formula	space group	system	theory	remark	E_f [eV per atom]
GaInCdS4	Ama2, #40	-	LDA	doubtful: it includes the strain energy of another functional's geometry	-0.7
PtTi2Ba4O10	Cmce, #64	-	GGA-PBEsol	-	-2.7
Ti2SiGeO8	Immm, #71	-	LDA	doubtful: it includes the strain energy of another functional's geometry	-2.9
ZrHf3S8	P2/m, #10	2D sheet, 1L	PET-MAD-S 1.6+D3(BJ) (machine-learned potential)	-	-1.8
NbSeSBr2	P-1, #2	-	LDA	doubtful: it includes the strain energy of another functional's geometry	-1.1
Sb2SeTe2	R3m, #160	-	PET-OMat-S+D3(BJ) (machine-learned potential)	-	-0.2
kawazulite (Bi2Te2Se)	-	2D sheet, 1L	r²SCAN	doubtful: it includes the strain energy of another functional's geometry	-0.3
Sn4S5TeSe2	Cm	-	GGA-PBE	-	-0.3